{"formula": "Sn2ZrS5Se", "sg": "P3m1", "xc": "MACE-MPA-0+D3(BJ) (machine-learned potential)", "bulk modulus B0 [GPa]": 32}
{"formula": "GaMo2TiC2", "sg": "P63/mmc", "xc": "GGA-PBEsol", "bulk modulus B0 [GPa]": 241}
{"formula": "W5Ti2", "sg": "R-3m", "xc": "GGA-PBEsol", "bulk modulus B0 [GPa]": 254}
{"formula": "Li6OTe2", "sg": "P-3m1", "xc": "GGA-PBEsol", "bulk modulus B0 [GPa]": 36}
{"formula": "As2S5", "sg": "Fdd2", "xc": "LDA", "bulk modulus B0 [GPa]": 16}
{"formula": "ZnHg3Se2Te2", "sg": "R3m", "xc": "PET-MAD-S 1.6 (machine-learned potential)", "bulk modulus B0 [GPa]": 44}
{"formula": "Sc2Se2Te", "sg": "Immm", "xc": "PET-OMAD-S (machine-learned potential)", "bulk modulus B0 [GPa]": 42}
{"formula": "ZnZr2N", "sg": "R-3m", "xc": "HSE", "bulk modulus B0 [GPa]": 133}
{"formula": "In2RhPd", "sg": "Fm-3m", "xc": "LDA", "bulk modulus B0 [GPa]": 172}
{"formula": "BiGaCd2O6", "sg": "R3", "xc": "MACE-MPA-0 (machine-learned potential)", "bulk modulus B0 [GPa]": 137}
{"formula": "CoRhSrP2", "sg": "I-4m2", "xc": "SevenNet-0 (machine-learned potential)", "bulk modulus B0 [GPa]": 74}
{"formula": "Al2PbS4", "sg": "I422", "xc": "HISS", "bulk modulus B0 [GPa]": 45}
{"formula": "In2Ga2P3Sb", "sg": "R3m", "xc": "PET-OMAD-S (machine-learned potential)", "bulk modulus B0 [GPa]": 62}
{"formula": "HgCd2MgSe4", "sg": "Amm2", "xc": "GGA-PBEsol", "bulk modulus B0 [GPa]": 50}
{"formula": "Ta2Ba3O8", "sg": "R-3m", "xc": "GGA-PBEsol", "bulk modulus B0 [GPa]": 75}
{"formula": "B5P2As2Sb", "sg": "R3m", "xc": "GGA-PBEsol", "bulk modulus B0 [GPa]": 140}